Calculated properties

cleavage of the FeBr(CO)2–CO bond in gas-phase FeBr(CO)3 was studied in B2GP-PLYP-D3(BJ)//ωB97X-D3(BJ) (remark: not checked against measurements; a ground state's spin is unsure; spin-contaminated), where its bond dissociation energy at 0 K equals 1.48 eV.
An O atom (bonded to 2 Ga and 1 Zn; 3.97 Å from the defect) at an O vacancy holding one H (charge -1; as H on metal; the missing O was bonded to 1 In and 3 Ga; nearest metals Ga at 2.0 Å, Ga at 2.2 Å, Ga at 2.5 Å, In at 2.5 Å and In at 2.9 Å) in amorphous form of InGaZnO4 was studied in r²SCAN (remark: such values missed their lab check; a learned potential made the glass; metals trap two of the electrons, and in HSE06 such forms are almost never as stable as charge +1), where its quadrupole coupling C_Q of ¹⁷O equals 4.74 MHz and its field-gradient asymmetry η equals 0.73.
Within rev-vdW-DF2//r2SCAN+rVV10, the etch step (*O)2SiF2 + HF(g) + NH3(g) → (*O)SiF3 + *OH + NH3(g) (HF breaking the Si-O back bond, with NH3 as the proton's relay; once the site has reacted with 1 HF) on a-SiO2 surface, OH coverage 4.1 nm⁻² (1.45 nm² cell, Si site starting with 1.57 and 1.58 Å bonds to F and 1.59 and 1.61 Å bonds to O) (remark: r2SCAN+rVV10 missed its lab check on barriers; a higher saddle may lie on the way; one patch of a glass that a learned potential made; one site of one small amorphous model; the surface is metastable, as it has a lower form) is found to have an activation barrier (from the adsorbed state) of 0.66 eV, a transition-state energy (relative to the separated reactants) of -1.14 eV, a reverse barrier (from an intermediate) of 0.50 eV and an overall barrier (largest rise from any state to a later one, desorption included) of 1.21 eV.
Within harmonic transition-state theory on rev-vdW-DF2, the decomposition of surface-bound CH3CH2C(O)CHCHCHCH to surface-bound CH3CH2C(O)CHCHCCH and hydrogen adatom on Mo(110) (remark: this method missed its lab check on barriers) is found to have a log10 of the forward rate constant in s⁻¹ (200 °C) of 10.6, a log10 of the forward rate constant in s⁻¹ (300 °C) of 11.1, a log10 of the forward rate constant in s⁻¹ (400 °C) of 11.4 and a log10 of the backward rate constant in s⁻¹ (300 °C, per site at unit coverages) of 4.1.